Simulation summary

According to RPBE at r²SCAN's lattice, the Si$_\text{Hf}$–F$_\text{O}$ center in ferroelectric orthorhombic HfO$_2$ (charge +1, at a 3-fold site of O, C1 symmetry, local vibrational mode: the 3rd highest of 3, mostly of atoms other than the defect's Si and F) (remark: its lab check passed, but had no case like this) has a harmonic vibrational frequency of 834 cm⁻¹.
At the r²SCAN+rVV10//rev-vdW-DF2 level, the WSi$_2$(112) surface reaction HCN* → CH* + N* (tetragonal structure, Si-terminated slab, 14.5 at./nm² of preadsorbed Si) (supercell area of 1.24 nm²) (remark: the same calculation in rev-vdW-DF2 missed its lab check on clean surfaces' barriers; the surface itself rearranges; the search may have missed a lower arrangement of the layer) shows an E$_a$,rev (from separately adsorbed products) of 2.40 eV, a transition-state energy referenced to the vapor-phase reactant of -1.78 eV and a transition-state energy relative to that on the clean surface, both referenced to the gas phase of -0.99 eV.
According to r2SCAN, an O atom (bonded to 1 Ga and 2 Zn; 2.61 Å from the defect) at an O vacancy with one H 2.8 Å away (charge -1; as H on metal; the missing O was bonded to 2 Ga and 1 Zn; the metals nearest to the vacant site are Ga at 1.5 Å, Zn at 1.9 Å, Ga at 2.1 Å, Zn at 3.3 Å and Ga at 3.4 Å) in amorphous Ga-Zn oxide (Ga:Zn = 1:1) (remark: not checked against measurements; a learned potential made the glass; metals trap two of the electrons; without the cell's charged background, about 0.2 eV higher per unit of positive charge; with the core hole its sign may differ) has an initial-state O 1s core-level shift (CLS) from the mean O binding energy in the defect-free film of -0.26 eV and a ΔE$_B$(O 1s, initial state) with respect to the same site in the defect-free cell of 0.02 eV.
At the r²SCAN+rVV10 level, the band of the N-H stretch of weakly hydrogen-bonded NH bonded to three Ga (one mode per cell) at the reacting site before the step N-H* + HfCl4 → N-HfCl3* + HCl on GaN(10-10) passivated with one NH$_2$ group on every outermost Ga and one H atom on every outermost N (1.0 nm² surface cell) (remark: rough for a hydrogen-bonded group) shows a Morse-corrected vibrational frequency of 3158 cm⁻¹.
According to HSE06 on r²SCAN geometries, an O atom (bonded to 2 In and 2 Zn at 1.98 to 2.23 Å) in In-Zn-O in the amorphous phase (In:Zn at. ratio 1:3) (no defects, quench #7) (remark: such values missed their lab check; a learned potential made the glass) has a C_Q(¹⁷O) of 2.04 MHz.
At the r²SCAN on HSE06 geometries level, the Mg$_\text{Zr}$–C$_\text{O}$ center in m-ZrO$_2$ (charge -1, spin 1/2, on the O site with 3 Zr at a mean 2.09 Å, about C1 symmetry, nucleus: O with 4 Zr at 2.05 to 2.28 Å, 2.59 Å from the atom with the most spin) (remark: this charge is never the stable one) shows a ¹⁷O C$_Q$ of -1.07 MHz and a net spin within the atom's Voronoi cell of 0.021 electrons.
At the r²SCAN-D4/SMD//B3LYP-D4 with 12 explicit outer waters level, the aqueous complexation of [Ga(H$_2$O)$_6$]³⁺ with the dianion C$_7$H$_4$O$_3$²⁻ yielding [Ga(C$_7$H$_4$O$_3$)(H$_2$O)$_4$]⁺ plus 2 H$_2$O (ligand, in any protonation state: salicylate) (remark: the same calculation in ωB97M-V/SMD missed its lab check; the method's mean absolute error on like measurements is 2.9 log units) shows a log10 of the stability constant at 25 °C of 17.0.
At the r2SCAN level, the N$_\text{O}$–N$_\text{O}$ center in cubic Sc$_2$O$_3$ (Ia-3, cubic) (charge +2, C2 symmetry, local vibrational mode: the only one, mainly a stretch of N-N) (remark: its lab check passed, but had no case like this) shows a harmonic vibrational frequency of 1462 cm⁻¹ and an ω$_{harm}$ (¹⁴N → ¹⁵N at both defect N sites) of 1413 cm⁻¹.
At the r²SCAN+rVV10 level, a surface O atom (bonded to In, and to Ta of the adsorbate; 0.3 Å above the adsorbate-free surface's top heavy atom) beside the adsorbed product of the step O-H* + Ta(NMe2)5 → O-Ta(NMe2)4* + HNMe2 on bixbyite-phase In$_2$O$_3$(111) after hydroxylation, with 3.4 OH/nm² in bridging positions (0.56 nm⁻² coverage) (remark: the product may have lower forms) shows an internuclear distance of the oxygen-indium bond of 2.17 angstrom and an O(surface)-Ta(adsorbate) bond distance of 1.82 angstrom.
According to G0W0@r²SCAN + r²SCAN relaxation energies, a H$_\text{As}$ center in luzonite Ga$_3$AlAs$_4$ (P-43m, cubic) (ordered phase of the alloy) (remark: not converged with the cell's size; not checked against measurements) has a transition level ε(+2/0) measured from the VBM of 0.71 eV and a transition level ε(0/-2) measured from the VBM of 1.31 eV.
According to one-shot HSE06 on r²SCAN+rVV10 orbitals and geometries, an unsupported (001) nanosheet comprising 2 cationic layers of m-Hf$_{0.5}$Zr$_{0.5}$O$_2$ (P21/c) (Hf and Zr on alternating planes, each surface covered with 2 H$_2$O per 27 Å² cell) (remark: the same calculation in r2SCAN+rVV10 missed its lab check) has a surface formation energy (mean of both faces, relative to the crystal and free H2O at 0 K) of 0.0 J m-2.
According to LAK on r²SCAN geometries, an In atom (neighbours O at 2.06, 2.10, 2.16, 2.22 and 2.29 Å; nearest metal Ga at 2.84 Å; 2.72 Å from the defect) at an O vacancy holding one H (charge 0; as H on metal; the missing O was bonded to 3 In and 1 Ga; nearest metals Ga at 1.7 Å, In at 2.2 Å, In at 2.7 Å, In at 2.8 Å and Ga at 3.5 Å) in In-Ga-O in the amorphous phase (In:Ga at. ratio 1:1) (remark: a learned potential made the glass; this form is never the stable one in HSE06) has a site-projected s spin magnetisation (PAW sphere) of 0.022 electrons, a n$_p$↑ − n$_p$↓ within the atomic PAW sphere of 0.025 electrons and a l = 2 spin population in the atom's PAW augmentation sphere of 0.011 electrons.
According to RPBE on r²SCAN geometries, Cd$_\text{i}$ diffusion in NiSi (Pnma, orthorhombic) (lattice parameters b < a < c) (remark: not checked against measurements) has a diffusion barrier along [010] of 1.96 eV, an activation energy for migration in three dimensions of 2.32 eV and a solution energy at the highest saddle point, relative to bulk Cd of 5.33 eV.
At the RPBE//rev-vdW-DF2 level, the reaction Ru(EtCp)(dmpd)* + H* → Ru(dmpd)* + EtCpH* on Ru(10-11) (EtCpH: 1-ethylcyclopentadiene, dmpd: 2,4-dimethylpentadienyl) (remark: the path may rise further; only an estimate, as no saddle converged) shows an activation barrier from reactants adsorbed at infinite separation of 1.74 eV.
According to HISS + one-dimensional multiphonon theory with HSE06 coupling, the V$_\text{O}$–S$_\text{O}$ center in wurtzite ZnO (total magnetic moment 1 μB for q = +1 and 0 μB for q = 0) (remark: one charge is never the lowest (negative U); near or past the s-wave limit, so it only shows fast capture; such values missed their lab check badly, and real capture can be far faster) has a direct multiphonon electron capture cross-section at 300 K, charge state +1 of 2.2e-12 cm².
At the r²SCAN ΔSCF on r²SCAN+rVV10 geometries level, an O atom (in C5H7O2; bonded to C, and to Sn of the surface; one of 2 alike) of reacted acetylacetone (enol) (split into C5H7O2 (on Sn) and H (on O)) on bare rutile SnO2(110) (coverage 0.78 per nm²) (remark: its lab check passed, but had no case like this; other products may be lower) shows an E$_B$(O 1s) (adsorbate-free surface E$_{vac}$ = 0, calibrated to one experimental line) of 537.73 eV, an O 1s core-level shift with respect to the substrate line of 0.79 eV, an initial-state contribution to the substrate-referenced oxygen 1s binding-energy shift of -0.01 eV and a final-state (screening) contribution to the O 1s binding energy shift from the substrate line of 0.80 eV.
According to PBEsol, the band of the C-C stretch of CH bonded to two C and Ru (the lower in wavenumber of 2 such; one mode per cell) at the reacting site after the step N-H* + RuCp2 → N-Ru(C5H5)* + CpH on β-Si$_3$N$_4$(0001) with NH$_2$ and NH coverages of 6.0 and 6.0 nm⁻² (1.5 nm² surface cell) (remark: the product may have lower forms) has a d$_{avg}$ of the bonds involved in the stretching mode of 1.437 angstrom.
According to r²SCAN-D4/SMD//B3LYP-D4 with no outer waters, the aqueous conversion of [Zr(HPO4)(OH)(H2O)4]⁺ (pentagonal bipyramidal, singlet, ligand bound by 2 phosphoryl O, protonated at phosphoryl O) to [Zr(H2PO4)(OH)2(H2O)3]⁺ (octahedral, singlet, ligand bound by 1 phosphoryl O, protonated at phosphoryl O ×2) (balanced by liquid water; ligand, in any protonation state: phosphate) (remark: not checked against measurements) has a standard-state Gibbs free energy change (25 °C) of 11.2 kJ/mol.
At the PBE0-D3(BJ)//ωB97X-D3(BJ) level, the gas-phase ligand exchange TiH(N(CH3)2)2Cl + SiH4 → TiH2(N(CH3)2)2 + SiH3Cl (remark: not checked against measurements) shows an enthalpy of reaction at 298 K of 132.6 kJ/mol.
According to HSE06, Si-site Se complexed with H in the vicinity of the Si(001)–SiO$_2$ interface (in the silicon, 3.7 Å away from interface 1) (remark: one site in one model; not checked against measurements) has an energy gained on binding H from an interstitial site 7.1 Å deep in the Si (positive if bound), with E$_F$ at the Si valence-band maximum of 0.92 eV, an energy gained on trapping H from an interstitial site 7.1 Å deep in the Si with E$_F$ at Si midgap of 1.83 eV and an energy gained on trapping H from an interstitial site 7.1 Å deep in the Si with E$_F$ at the bottom of the Si conduction band of 1.54 eV.
According to optB88-vdW//rev-vdW-DF2, CH$_2$CH(CH$_2$)O on Rh(100) (remark: the same calculation in rev-vdW-DF2 missed its lab check) has a formation energy referenced to gas-phase CH$_4$, H$_2$O and H$_2$ of 2.31 eV.
According to HSE06, a Si$_\text{Se}$ center in MgZn$_3$Se$_4$ (P-43m, cubic) (ordered alloy, chemical potentials referenced to the elemental phases) (remark: not checked against measurements) has a formation energy at the VBM for charge state -2 of 8.64 eV.
According to r²SCAN+rVV10, the etch step (*O)2SiF2 + FNO(g) → (*O)SiF3 + *ONO (FNO breaking the Si-O back bond; once the site has reacted with 1 HF) on amorphous SiO$_2$ with a surface F coverage of 4.1 nm⁻² (at the silicon atom that originally has 1.56 and 1.57 Å Si-F bonds and 1.60 and 1.60 Å Si-O bonds, losing the 1.60 Å bond, 1.45 nm² per cell) (remark: one patch of a glass that a learned potential made; one site of one small amorphous model; the surface is metastable, as it has a lower form) has a zero-point energy correction to the barrier relative to the adsorbed reactant of 0.01 eV, a ZPE correction to E$_{TS}$ (referenced to the separated reactants) of 0.04 eV, a ZPE correction to the reactant adsorption energy of 0.03 eV and a zero-point energy difference, product minus isolated reactants of 0.04 eV.
According to PBEsol on HSE06 geometries, a Nb$_\text{Al}$ center in α-Al$_2$O$_3$ (charge state -1, total spin 3/2, approximate point group C3) has a net spin magnetization summed over all Al sites of 0.14 electrons, a net spin magnetization summed over all Nb sites of 2.09 electrons and a net spin magnetization summed over all O sites of 0.76 electrons.
According to r²SCAN+rVV10, XeF$_2$ on pristine cubic (bixbyite) Y$_2$O$_3$(111) (non-dissociative adsorption, θ = 0.52 nm⁻²) (remark: at best metastable, as a reacted form is lower in r2SCAN+rVV10) has a shortest bond from adsorbate F to surface Y of 2.53 angstrom and a maximum change in Xe–F bond length upon adsorption of 0.029 angstrom.
At the LDA level, Ca-doped, O-deficient Pca2_1 HfO$_2$ with Ca on 3.12% of cation sites and O vacancies on 1.56% (charge-compensating) plus 3.12% (uncompensated) of the O sites (zero stress, single Hf$_{31}$CaO$_{61}$ SQS, single domain, axis 1 ∥ long axis, axis 3 ∥ P (fluorite reference)) (remark: not checked against measurements) shows a C44 of 88 GPa, a C55 of 90 GPa and a C66 of 127 GPa.
At the ωB97M-V//ωB97X-D3(BJ) level, the gas-phase dissociation Ti(OMe)4(SMe2)⁻ → Ti(OMe)3(SMe2)⁻ (as loosely held pieces) + OCH3 (remark: not checked against measurements) shows a dissociation energy (T = 0 K) of 4.32 eV.
According to r²SCAN+rVV10, titanium-doped wurtzite Zn$_{0.67}$Mg$_{0.33}$O (4.17% of the cation sites) with 4.17% compensating cation vacancies (zero stress, one Zn$_{28}$Mg$_{16}$Ti$_2$O$_{48}$ special quasirandom structure (SQS)) (remark: the cell is held, and may deform if free) has an effective polar-mode frequency perpendicular to the c-axis of 440 cm⁻¹ and an effective polar optical phonon frequency parallel to the c axis of 279 cm⁻¹.
At the RPBE//rev-vdW-DF2 level, CoCl$_2$ on Si-terminated CoSi$_2$(111) with 5.4 Co atoms per nm² preadsorbed (supercell area of 1.12 nm²) (remark: the same calculation in rev-vdW-DF2 missed its lab check on clean surfaces) shows an adsorption energy (negative values indicate binding) of -2.85 eV and a change in adsorption energy relative to the clean surface (positive = weaker binding) of -0.48 eV.
At the r²SCAN+rVV10 level, a parallel-plate capacitor of wurtzite-type AlN(0001) with both Pt(111) plates grounded (8 cation planes thick, fcc Pt strained to fit the film, abrupt single-domain model, with 2/3 N added for each outermost cation at its top interface, at the top electrode) (remark: this method missed its lab check; an electrode reconstructed; includes any change in the interface's bonding) shows a change in electron Schottky barrier height on polarization reversal (P away from minus toward the electrode) of 0.48 eV and an effective screening length λ$_{eff}$ of 0.016 angstrom.
According to rev-vdW-DF2, gaseous Co(C12H28NSi2)2 (C12H28NSi2 has SMILES CC(C)(C)C(=C[Si](C)(C)C)[N-][Si](C)(C)C) (from the crystal with space group C2/c, 2 formula units per primitive cell) has a dipole moment μ of 0.01 D, a Co-N bond length (avg.) of 1.862 angstrom and a Co-C bond length (avg.) of 2.050 angstrom.
At the r²SCAN+rVV10 level, an O atom (in CH3O3S; bonded to S, and to Ti of the surface; one of 2 alike) of reacted MeSO3H (split into CH3O3S (on Ti) and H (on O)) on hydroxylated anatase TiO$_2$(001) surface (4.7 terminal OH/nm²) (0.78 nm⁻² coverage) (remark: the real surface's full reconstruction is left out; other products may be lower) shows an internuclear distance of the oxygen-sulfur bond of 1.47 angstrom, an O–Ti bond length to the surface of 2.19 angstrom and a vertical offset Δz from the highest non-H atom of the pre-adsorption surface of 0.5 angstrom.